Calculations on a freestanding sheet of ZrMoSe4 (Cm, monoclinic) (2 layers) with HSE06+D3(BJ) yield a calculated VBM–CBM gap of 0.66 eV.
Calculations on the (001) surface of MoSi2O6 (C2/c) (9.7 Å film) with HSE06 yield a calculated VBM–CBM gap of 1.23 eV.
Calculations on the (11-20) facet of MgCdHg3S5 (R3m, rhombohedral) (8.3 Å film) with HSEsol yield a calculated VBM–CBM gap of 2.05 eV.
With HSE06, we obtain for Cs2AgCuBr5Cl (I4mm) (remark: doubtful) a calculated VBM–CBM gap of 0.42 eV.
With HSEsol, we obtain for magnesium orthovanadate (R-3m, rhombohedral) a calculated VBM–CBM gap of 5.09 eV. Experimentally, Mg3V2O8 (Cmce) has an optical gap of 3.85 eV (fundamental absorption boundary, optical absorption).
With HISS, we obtain for NiAgF2 (R-3m, rhombohedral) a calculated VBM–CBM gap of 0.00 eV.
Calculations on the (1 0 0) facet of SrGaN (P4/nmm, tetragonal) (9.4 Å film) with HSEsol yield a calculated VBM–CBM gap of 0.00 eV.
With PBEsol, we obtain for the (1 1 0) facet of TiNb (I4/mmm, tetragonal) (4.9 Å film) a calculated VBM–CBM gap of 0.00 eV.
Calculations on Cd2Pb3Sn3S8 (Pmm2, orthorhombic) with HSE06 yield a calculated VBM–CBM gap of 0.17 eV.
Calculations on RhPt8Al2 (C2/m) with r2SCAN+SOC yield a calculated VBM–CBM gap of 0.00 eV.
With PBEsol, we obtain for Mn2Fe4CoNiPd4 (Pmm2, orthorhombic) a calculated VBM–CBM gap of 0.00 eV.
Calculations on the (1 0 1) facet of Pd5Zn4Al (P4/mmm, tetragonal) (9.0 Å film) with HSE06 yield a calculated VBM–CBM gap of 0.00 eV.
Calculations on the (0 0 1) facet of NbFeGe (Pnma, orthorhombic) (10.5 Å film) with HSE03 yield a calculated VBM–CBM gap of 0.00 eV.
With GW (G0W0 from HSE06), we obtain for Cs3Tl2GaO6 (C2/m, monoclinic) a calculated VBM–CBM gap of 2.69 eV.
Calculations on the (11-20) surface of LaZnPS (R-3m) (6.5 Å film) with HSE06 yield a calculated VBM–CBM gap of 1.92 eV.
Calculations on the (11-20) facet of Ti2Ru4PtAl3 (R3m, rhombohedral) (6.4 Å film) with HSE12 yield a calculated VBM–CBM gap of 0.00 eV.
With HSE12s, we obtain for the (0 1 0) facet of Zr2ZnAl (Amm2, orthorhombic) (6.7 Å film) a calculated VBM–CBM gap of 0.00 eV.
With N12-SX, we obtain for L12 niobium trialuminide a calculated VBM–CBM gap of 0.00 eV. In experiments on NbAl3 (tI8 (Al3Ti type), I4/mmm), the band gap is 0 eV (a metal, no gap).
Calculations on the (11-20) facet of La3P2S (P-3m1, trigonal) (8.4 Å film) with PBEsol yield a calculated VBM–CBM gap of 0.00 eV.
With r2SCAN, we obtain for the (10-10) facet of NiCuSb2 (P-3m1, trigonal) (14.0 Å film) a calculated VBM–CBM gap of 0.00 eV.
With HSE06, we obtain for Ru2Al3 (I4/mmm, tetragonal) a calculated VBM–CBM gap of 0.00 eV.
Calculations on the (1 1 0) facet of Ta2WMo6 (C2/m, monoclinic) (8.4 Å film) with r2SCAN yield a calculated VBM–CBM gap of 0.00 eV.
With HSE06@PBE, we obtain for wurtzite aluminum phosphide (P6_3mc, hexagonal) a calculated VBM–CBM gap of 2.67 eV. As measured, AlP (cubic, F-43m) has a band gap of 2.42 eV.
Calculations on the (100) surface of SrSnS2 (Pmn21) (10.4 Å film) with HSE12 yield a calculated VBM–CBM gap of 1.18 eV.